## LaY₅In₃ (space group P6₃/mcm, #193)
r²SCAN results
average net Bader charge per La atom: 0.63 e
average net Bader charge per Y atom: 1.26 e
average net Bader charge per In atom: -2.31 e